DFT results

[GGA-PBEsol] tetragonal MgSn3O4 (#99) (remark: doubtful: it includes the strain energy of another functional's geometry): E_f = -1.48 eV atom⁻¹